MS-PBEl run on hexagonal TiAuAl (space group P-62m) finished: density of states within about 0.2 eV of the Fermi level = 0.859 states/eV per atom
MS-PBEl run on tetragonal Fe4Ga3 (space group I4/mmm) finished: density of states within about 0.2 eV of the Fermi level = 0.498 states/eV per atom, spin polarisation near the Fermi level = -29.41 %, largest spin moment on one atom = 2.573 μB
r2SCAN run on tetragonal ZrNi2Si2 (space group I4/mmm), -0.75% biaxial strain in the (110) plane finished: density of states within about 0.2 eV of the Fermi level = 0.535 states/eV per atom, energy relative to the unstrained cell = 1.552 meV/atom, mean in-plane stress, positive in tension = -2.531 GPa
revTPSS run on tetragonal W2IrNi (space group P4/mmm) finished: density of states within about 0.2 eV of the Fermi level = 0.588 states/eV per atom, mean Fermi velocity = 4.565 10⁵ m/s
rev-vdW-DF2 run on orthorhombic BaYZn4 (space group Immm) finished: density of states within about 0.2 eV of the Fermi level = 0.794 states/eV per atom
HSE06 run on tetragonal WGe2 (tungsten digermanide) (space group I4/mmm), -0.5% uniaxial strain along [110] finished: density of states within about 0.2 eV of the Fermi level = 0.111 states/eV per atom, energy relative to the unstrained cell = 0.495 meV/atom, uniaxial stress, positive in tension = -2.104 GPa
r²SCAN+SOC run on tetragonal TaAu (space group P4/nmm) (remark: doubtful) finished: density of states within about 0.2 eV of the Fermi level = 0.720 states/eV per atom
r²SCAN+D3(BJ)-ATM run on trigonal TaSnSSe3 (space group P3m1), +1.5% shear strain between [11-20] and [1-100] finished: density of states within about 0.2 eV of the Fermi level = 0.365 states/eV per atom, energy relative to the unstrained cell = 0.824 meV/atom, shear stress = 0.739 GPa
PBEsol+U+SOC run on YPdSn (space group P-62m), on the lattice of LaPdSn finished: density of states within about 0.2 eV of the Fermi level = 0.434 states/eV per atom
HSE06 run on LuAuSi (space group P63mc) finished: density of states within about 0.2 eV of the Fermi level = 0.178 states/eV per atom, shear modulus (Hill average) = 60.55 GPa, Young's modulus (Hill average) = 153.7 GPa, elastic constant C11 = 217.5 GPa, elastic constant C12 = 99.17 GPa, elastic constant C13 = 73.35 GPa
TM run on Cd4SSe2Te (space group R3m) finished: density of states within about 0.2 eV of the Fermi level = 0.149 states/eV per atom
HSE06 run on hexagonal Sc2SbTe (space group P-6m2), on the lattice of Sc2SbSe finished: density of states within about 0.2 eV of the Fermi level = 0.339 states/eV per atom, mean Fermi velocity = 5.769 10⁵ m/s